Compound & Case & Method & Remark & Result \\
\hline
amorphous In-Zn-O with In:Zn = 1:1 & O atom (bonded to 2 In and 2 Zn; 2.47 Å from the defect) at interstitial H (charge -1; as a hydroxyl; nearest metals In at 2.6 Å, Zn at 2.6 Å, In at 2.6 Å, Zn at 2.7 Å and In at 2.9 Å) & r²SCAN & not checked against measurements; a learned potential made the glass; it may ionize in a larger cell; metals trap two of the electrons, and in HSE06 such forms are almost never as stable as charge +1; without the cell's charged background, about 0.2 eV higher per unit of positive charge; with the core hole its sign may differ & initial-state contribution to the O 1s binding energy shift from the average over O atoms in the defect-free film 0.29 eV; initial-state oxygen 1s core-electron binding energy minus that of the same atom without the defect 0.40 eV \\
gas-phase dissociation InMe2 → InMe + CH3 & - & PBE0-D3(BJ)//ωB97X-D3(BJ) & not checked against measurements & bond dissociation energy D_0 1.12 eV \\
reaction CH$_3$C(O)CHCHCHCHCH* + O* → CH$_2$C(O)CHCHCHCHCH* + OH* on the Mo(110) surface & - & harmonic transition-state theory on rev-vdW-DF2 & this method missed its lab check on barriers; the barrier may be too low, as DFT didn't follow the whole path & log10 of the forward reaction rate per site in s⁻¹ at unit coverages and 200 °C -1.1; log10 of the forward reaction rate per site in s⁻¹ at unit coverages and 300 °C 1.2; log10 of the forward reaction rate per site in s⁻¹ at unit coverages and 400 °C 2.9; lg(k$_{rev}$/s⁻¹) at 300 °C, site-normalised, unit coverages 6.2 \\
AlN:Mg,Ta (25 and 12.5 cat%, respectively), layered hexagonal structure with the layers fixed flat & Al$_{30}$Mg$_{12}$Ta$_6$N$_{48}$ SQS supercell, one configuration, coherent with wurtzite (0001) at 0% biaxial strain & r²SCAN+rVV10 & - & effective coordination number of Al 3.7; average bond distance of Al to its bonded neighbors 1.853 Å; effective coordination number of Ta 4.1; average bond distance of Ta to its bonded neighbors 1.951 Å; effective coordination number of Mg 3.9; average bond distance of Mg to its bonded neighbors 1.980 Å \\
O$_2$ on pristine freestanding graphene & not dissociated, surface concentration 0.77E14 cm-2 & r²SCAN+rVV10 & - & q$_{ads}$ (Bader, net) -0.02 e; adsorption-induced work function change 0.17 eV; magnitude of the net Hirshfeld spin moment on the adsorbate 1.98 μ_B \\
gas-phase dissociative electron attachment e⁻ + disilazane → SiH3NH⁻ + SiH3 & - & CCSD(T)//ωB97X-D3(BJ) & not checked against measurements & thermodynamic threshold energy at 0 K 2.60 eV \\
polar orthorhombic (Pca21) Hf0.5Zr0.5O2 with Mg on 3.12% of the cation sites and compensating vacancies on 1.56% of the O sites & (001) film at -3% biaxial strain, one quasi-random Zr16Hf15MgO63 cell, uniform polarization reversal with the polar and spacer layers swapping roles & r²SCAN & not checked against measurements & energy barrier for polarization reversal 67.0 meV per formula unit; relative energy of the reversed state (initial state = 0, dopants not redistributed) 28.1 meV per formula unit; switched charge density along c divided by two (P$_s$) 58.2 μC/cm² \\
amorphous InGaZnO4 (cooled at 270 K/ps) & O atom (bonded to 1 In, 1 Ga and 2 Zn; 2.71 Å from the defect) at an O vacancy (charge 0; the missing O was bonded to 1 In, 1 Ga and 2 Zn; nearest metals Ga at 1.7 Å, In at 1.8 Å, Zn at 2.5 Å, Zn at 2.6 Å and Ga at 3.4 Å) & r²SCAN & not checked against measurements; a learned potential made the glass; with the core hole its sign may differ & initial-state contribution to the O 1s binding energy shift from the average over O atoms in the defect-free film 0.90 eV; initial-state oxygen 1s core-electron binding energy minus that of the same atom without the defect 0.06 eV \\